Calculated properties

Formula, Symmetry, System, Theory, Remark, ⁸⁹Y isotropic hyperfine coupling constant [MHz], ⁸⁹Y uniaxial hyperfine constant (A∥ − a_iso)/2 [MHz]
cubic Y2O3, Ia-3, "Al on Y's site next to Ca on Y's site, charge 0, spin 1/2, on the Y site with 6 O at a mean 2.28 Å and the Y site with 6 O at a mean 2.28 Å, about C1 symmetry, nucleus: Y with 6 O at 2.22 to 2.40 Å, 2.22 Å from the atom with the most spin", HSE06, "a lower, rearranged state exists; the isotropic part lacks core polarization", 9.35, 0.22